Calculated properties

crystal, space group, case, method, remark, calculated maximum gap around the Fermi energy [eV], calculated ε(lowest unoccupied) − ε(highest occupied) [eV], cell spin magnetic moment [μ_B], maximum spin magnetic moment on a single atom [μ_B]
rhombohedral MoTaMg2O6, R3, "Mg_Ta^{×}, 40-atom cell", HSE06@PBE, not the ground state, 1.138, 1.138, 9, 2.237